Computed values

With r²SCAN+rVV10, we obtain for trigonal Ti2O(01-11) with a fcc Pt(100) overlayer a work of separation of 5.22 J m⁻², a shortest nearest-neighbour distance across the interface of 2.35 Å and a work function of the film minus that of the substrate of 2.21 eV.
With r²SCAN+rVV10, we obtain for fcc Cu(100) with a monoclinic NbSe3(10-2) overlayer, coincidence cell 3 a work of separation of 1.24 J m⁻², a shortest nearest-neighbour distance across the interface of 2.37 Å and a work function of the film minus that of the substrate of -0.0629 eV.
Calculations on P41212 MgAs4(100) on P63mc ZnO(10-10) with r²SCAN+rVV10 yield a work of separation of 0.998 J m⁻², a shortest nearest-neighbour distance across the interface of 1.91 Å and an interfacial dipole shift of 0.0208 eV.
With r²SCAN+rVV10, we obtain for rhombohedral RbHoSe2(10-11) with a cubic AlAs(110) overlayer a work of separation of 0.408 J m⁻², a shortest nearest-neighbour distance across the interface of 2.43 Å and an interfacial dipole shift of 1.97 eV.